Calculated properties

We ran B2GP-PLYP-D3(BJ)//ωB97X-D3(BJ) on the gas-phase dissociation BF3(NCMe) → BF3 + MeCN (NCMe: acetonitrile) (remark: not checked against measurements) and found that its bond strength (BDE, 0 K) is 0.29 eV.